Simulation summary

| Formula | Symmetry | Case | Method | Remark | Specific surface energy [J/m2] |
|---|---|---|---|---|---|
| TlSb(2 0 1) slab | No. 12 | - | r²SCAN | - | 0.22 |
| YPt2Si(1 0 1) slab | No. 62 | - | r²SCAN | - | 1.44 |
| PbGa2Te2Se2(0 1 0) slab | No. 66 | - | r2SCAN+rVV10 | - | 0.30 |
| Mg2GaSbN4(2 3 0) slab | No. 7 | - | r2SCAN+rVV10 | - | 1.76 |
| TlPaO3(1 0 0) slab | No. 221 | - | GGA-PBEsol | - | 0.75 |
| Pb3GeO5(1 0 1) slab | No. 4 | - | r²SCAN | - | 0.31 |
| DyMgPd(0001) slab | No. 189 | - | r²SCAN | - | 1.13 |
| HgGa4Sb4Te | R3m | (0001) surface | r²SCAN | may be polar | 0.39 |
| Bi3InTa4O16(0 4 -1) slab | No. 1 | - | r²SCAN | - | 1.00 |
| Y2Ni2Sn | Immm | (112) surface, no spin | GGA-PBEsol | - | 1.21 |
| Ti4ON(1 0 1) slab | No. 109 | - | r²SCAN | - | 1.93 |
| CdIn2Se4 | P-42m | (112) surface | r2SCAN+rVV10 | - | 0.61 |
| Ag2CdSiS4(1 1 0) slab | No. 7 | - | r2SCAN+rVV10 | - | 0.43 |
| Tc4Al11 | P-1 | (110) surface | r²SCAN | - | 1.72 |
| L12 LuGa3(1 1 0) slab | - | - | r²SCAN | - | 1.12 |
| HoPtSb | F-43m | (111) surface | r2SCAN+rVV10 | may be polar | 1.73 |
| ThSc2Co9(02-21) slab | No. 166 | - | r²SCAN | - | 1.97 |
| Mg4Se3S(1 1 1) slab | No. 215 | - | r2SCAN+rVV10 | - | 0.76 |
| W2C | P-31m | (10-10) surface | r²SCAN | - | 3.16 |
| Hf3TiO8(1 1 2) slab | No. 121 | - | r²SCAN | - | 1.47 |
| Ca3GaAs3(1 0 2) slab | No. 62 | - | r²SCAN | - | 0.75 |
| SbTeSe3 | P21/m | (11-1) surface | r2SCAN+rVV10 | perhaps lowered by a distortion | 0.18 |
| cattierite (CoS2) | - | (1 1 0)-oriented surface | r²SCAN | - | 0.93 |
| β-BaZr(PO4)2(0001) slab | - | - | r²SCAN | - | 0.62 |